First-principles data

Crystal; Method; Remark; Result
Cu diffusion in Rh (bulk); RPBE; the same calculation in r2SCAN missed its lab check; "relative energy of substitutional Cu, referenced to the most stable Cu state there 0.00 eV; E(Cu_Rh + V_Rh pair) − E(most stable Cu state there) 1.68 eV"
Cu diffusion in Al (bulk); r2SCAN; this method missed its lab check; "relative energy of substitutional Cu, referenced to the most stable Cu state there 0.00 eV; E(Cu_Al + V_Al pair) − E(most stable Cu state there) 0.73 eV"